{"formula": "Ni3Au3Ag2", "sg": "Fmm2, orthorhombic", "xc": "AM05", "remark": "doubtful: it includes the strain energy of another functional's geometry", "formation energy referenced to the Pmm2 phases of Au3Ag and Ni3Ag [meV/atom]": 52.35}